Computed values

According to r2SCAN+D3(BJ), a two-dimensional crystal of PdV<sub>2</sub>Te<sub>6</sub> (C2/m, no. 12) (2 ML) has an average DOS within approximately ±0.2 eV of the Fermi level of 0.482 states/eV per atom, a spin polarization near the Fermi level of 49.74 % and a maximum spin magnetic moment on a single atom of 1.841 Bohr magnetons.

According to optPBE-vdW, the (11-20) surface of TaNbW<sub>4</sub> (P-3m1, no. 164) (4.5 Å thick film) has an average DOS within approximately ±0.2 eV of the Fermi level of 1.141 states/eV per atom.

At the r2SCAN level, the (101) surface of MgLa2Co2 (P4/mbm) (8.7 Å film) shows an average DOS within approximately ±0.2 eV of the Fermi level of 0.783 states/eV per atom.

According to SOGGA, CaMg5Y4 (P4/mmm) has an average DOS within approximately ±0.2 eV of the Fermi level of 1.110 states/eV per atom.

At the r2SCAN+rVV10 level, the (100) surface of HfCoSi (P4/nmm, no. 129) (5.5 Å thick film) shows an average DOS within approximately ±0.2 eV of the Fermi level of 0.925 states/eV per atom.

According to PBEsol, the (001) surface of IrPtGe2 (P21/m) (6.2 Å film) has an average DOS within approximately ±0.2 eV of the Fermi level of 0.401 states/eV per atom.

At the LDA level, Ta<sub>2</sub>Mn (I4/mmm, no. 139) shows an average DOS within approximately ±0.2 eV of the Fermi level of 0.407 states/eV per atom and an avg. Fermi velocity v<sub>F</sub> of 5.961 10⁵ m/s.

At the N12 level, Rh<sub>5</sub>Sn (Cmmm, no. 65) shows an average DOS within approximately ±0.2 eV of the Fermi level of 1.266 states/eV per atom.

According to WC, the (110) surface of V3Mo2Rh (P4/mmm) (6.4 Å film) has an average DOS within approximately ±0.2 eV of the Fermi level of 1.141 states/eV per atom.

At the HSE06 level, Ni<sub>3</sub>Al<sub>2</sub> (Fdd2, no. 43) shows an average DOS within approximately ±0.2 eV of the Fermi level of 0.347 states/eV per atom.

According to vdW-DF2, BaPdZnSb2 (P4/nmm) has an average DOS within approximately ±0.2 eV of the Fermi level of 0.287 states/eV per atom.

According to r2SCAN, the (110) surface of MgPd<sub>5</sub>Ag<sub>4</sub> (P4/mmm, no. 123) (4.5 Å thick film) has an average DOS within approximately ±0.2 eV of the Fermi level of 0.446 states/eV per atom.